Simulation summary

With OFR2, we obtain for MgTaNi2 (P4/mmm) (on the lattice of MgTaRh2) a calculated band gap of 0.00 eV.
Calculations on BaAgSi2P3 (P21/m) (on the lattice of BaCuSi2P3) with HSE yield a calculated band gap of 1.42 eV.
With HSE, we obtain for TaRuP (F-43m) a calculated band gap of 1.27 eV.
Calculations on Mg3ZnS4 (P-43m) with HSE yield a calculated band gap of 4.10 eV.
Experiment gives HfZr2 (phase not stated) a band gap of 0 eV (a metal, no gap). Calculations on HfZr2 (P6/mmm) with HSE yield a calculated band gap of 0.00 eV.
With r²SCAN, we obtain for Ba2HfO4 (Pbam) a calculated band gap of 3.45 eV.
With HSE06+D3(BJ), we obtain for ordered GaTe0.125Se0.875 (P3m1) (uniaxial [11-20] strain of +0.75%) a calculated band gap of 1.42 eV.
With MS1, we obtain for Ba2SrTl2AsP3 (Cm) (remark: doubtful: the gap is so narrow that the bands may be crossed or inverted) a calculated band gap of 0.10 eV.
With r²SCAN+SOC, we obtain for Hf3VN4 (P-6m2) (in the Hf3NbN4 lattice) a calculated band gap of 0.00 eV.
Calculations on Mn2AgAl3 (P4/mmm) with HSE yield a calculated band gap of 0.00 eV.
With optB88-vdW, we obtain for Hf2ZrLiN (P4/mmm) a calculated band gap of 0.00 eV.
With HSE, we obtain for Ti5Cu3 (Im-3m) a calculated band gap of 0.00 eV.
In the lab, GeS (Pnma) shows a band gap of 1.6 eV. With r²SCAN+rVV10, we obtain for GeS (P3m1) a calculated band gap of 0.67 eV.
With r²SCAN, we obtain for tetragonal zircon BiVO4 (I4_1/amd) (under biaxial strain of +1.6% in the (001) plane, other dimensions fixed) a calculated band gap of 3.05 eV.
With GGA-PBEsol, we obtain for MoN2 (P-6m2) (at 2.5 GPa) a calculated band gap of 0.97 eV.
Calculations on ordered In0.5Al0.25Ga0.25S (P1) with r²SCAN yield a calculated band gap of 1.26 eV.